compound  symmetry  case  method  remark  result  expt.
Li2La2Ti3Se10  I4/mmm  at 4 GPa  DFT-PBEsol  -  lattice constant a 4.944 Å; lattice parameter c 28.34 Å; calculated density 5.875 g/cc; mean nearest-neighbour distance 2.512 Å; mean first-shell distance ⟨R⟩ for the Se site 2.477 Å  -
Cd2CrPt2V  Cm  -  optB88-vdW  -  calculated energy gap 0.00 eV  -
BiGaPb6  R-3m  -  rev-vdW-DF2  doubtful: it includes the strain energy of another functional's geometry  E_f 0.06 eV per atom  -
ordered W0.5Mo1.5N  Imm2  (001) biaxial strain, ε = +3%  WC  -  calculated energy gap 0.00 eV  -
Hf2NbCN2  I4mm  -  DFT-PBEsol  -  mean density of states in a window of roughly ±0.2 eV centred on EF 0.290 states/eV per atom; unscreened plasma energy averaged over polarisation directions 6.758 eV; in-plane Drude plasma frequency 7.827 eV; bare c-axis plasma frequency ωp,c 3.807 eV; orientation-averaged ρλ product 8.869 10⁻¹⁶ Ω m²; ρλ perpendicular to the c-axis 6.854 10⁻¹⁶ Ω m²  -
MgGeN2  R3m  +1% biaxial strain in the (0001) plane  LAK  -  volume 12.3 A^3/atom  -
AlBP2  P3m1  with the lattice vectors of GaBP2  DFT-HSE06  -  calculated minimum vertical band gap 2.083 eV  -
CuZn2O3  P3m1  -  DFT-r2SCAN  -  largest on-site spin moment 0.634 μB  -
SnSiO4  C2  +2.4% biaxial strain in the (010) plane  HSE06@PBE  -  calculated energy gap 4.03 eV  -
FeNbO6Pb2  P4/mmm  -  HSE03  -  magnetization M 0.50 μ_B/atom  -
Al2GaLuO6  R3  -  DFT-PBEsol  -  direction-averaged hole mass mh (harmonic mean) 3.174 mₑ  -
CuTi  Pm-3m  with the lattice vectors of CuZr  WC  -  magnetization M 0.44 μ_B/atom  -
CoNi2PtSi4  Pm  +1% [001] uniaxial strain  DFT-PBEsol  -  mean density of states in a window of roughly ±0.2 eV centred on EF 0.273 states/eV per atom; E_strain 0.730 meV/atom; uniaxial tensile stress (negative in compression) 1.869 GPa  -
ordered Ge0.5SiSn0.5C  P3m1  -  SevenNet-l3i5 (machine-learned potential)  -  Hill shear modulus 32.98 GPa; E_VRH 90.05 GPa; single-crystal elastic constant C11 178.6 GPa; single-crystal elastic constant C12 86.49 GPa; single-crystal elastic constant C13 77.82 GPa; single-crystal elastic constant C33 163.7 GPa  -
ordered Sb0.5P2.5Ga1.5Al0.5  R3m  -  PET-MAD-S 1.6 (machine-learned potential)  -  volume 22.1 A^3/atom  -
Al2CoPt2  Imm2  -  EAM (force field)  without LO-TO splitting  highest-frequency Γ mode without LO–TO splitting 303 1/cm  -
rutile (O2Ti)  -  +1% [100] uniaxial strain  DFT-PBEsol  -  E_strain 0.366 meV/atom; uniaxial tensile stress (negative in compression) 1.334 GPa  -
BaSb2  P6/mmm  -  TPSS  -  E_f -0.72 eV per atom  -
Cl2Cr2OS  Pmm2  -  SCAN  -  largest on-site spin moment 3.002 μB  -
ordered Sn0.1Si0.4Ge0.5  I-4  -1% [001] uniaxial strain  DFT-PBEsol  -  me* 0.26 mₑ  -
α-NiS  P63/mmc  +2.4% biaxial strain in the (0001) plane  DFT-PBEsol  -  strain along the (0001) plane normal -2.060 %  -
β-N4Si3  -  -  HSE06@PBE  -  calculated minimum vertical band gap 5.917 eV  N4Si3 (γ, spinel, Fd-3m): band gap 5.05 eV
AgCu4  C2/m  ε_biax = +2% in the (100) plane, all other strains zero  DFT-r2SCAN  doubtful  E_strain 8.842 meV/atom  -
ordered Mg2Ge0.5Si0.5O4  P3m1  -  DFT (LDA)  -  volume 10.5 A^3/atom  -